DFT results

Calculations on the recoil ejection of NH from the surface of β-Si3N4(0001) with 6.0 F and 6.0 NH per nm² (kick 50° from the outward normal at a random open azimuth to the group NH as a whole, which has 2 N-Si bonds to the surface and whose N lies 1.32 Å below the highest atom, 1.50 nm² cell at 0 K) with r2SCAN+rVV10 on r2SCAN geometries (remark: not checked against measurements) yield a frozen-atom removal energy (to take neutral NH far away with every atom frozen) of 7.74 eV.

Calculations on a single gas-phase pair of neutral Zn and W atoms (lowest electronic state found, spin-unrestricted) with scalar-relativistic r2SCAN yield a net number of unpaired spins (2.4 Å apart) of 6.

Calculations on the removal of one surface atom as AlF3(g) on amorphous Al$_2$O$_3$ with 9.9 HF nm⁻² adsorbed on the clean surface (1.11 nm² cell) with RPBE//r2SCAN+rVV10 (remark: not checked against measurements; a rebuilt layer, which a real surface needn't reach; an upper bound; one patch of a glass that a learned potential made; the slab may be too thin) yield a removal energy (at the easiest site found, with any ligands taken from the surface) of 3.05 eV.

With ωB97M(2)//PBE0-D3(BJ), we obtain for the gas-phase reaction Al(EtCp)I2 → Al(cyclo[C(CH2)CHCHCHCH])I2 + CH3 (remark: not checked against measurements) a reaction enthalpy at 298 K of 340.2 kJ/mol.